Formula & Space group & Method & Result \\
\hline
Sr$_{2}$Cu$_{4}$AuAs$_{3}$ & P-4m2 & DFT-r2SCAN & ε″ (interband, 3 eV) 11; ε″ (interband, 5 eV) 7.2 \\
Mg$_{6}$Zn$_{2}$Al & Immm & DFT-r2SCAN & ⟨V$_{Bader}$⟩(Mg) 9.0 Å3; ⟨V$_{Bader}$⟩(Zn) 38.2 Å3; ⟨V$_{Bader}$⟩(Al) 50.0 Å3 \\